Computed values

## Sr2BaAs6 in Cmmm, orthorhombic
r²SCAN+rVV10 results
interband contribution to ε2 at 0.5 eV: 73
interband contribution to ε2 at 0.75 eV: 27
interband contribution to ε2 at 1 eV: 16
interband contribution to ε2 at 1.25 eV: 14
interband contribution to ε2 at 1.5 eV: 9.7
interband contribution to ε2 at 2 eV: 7.6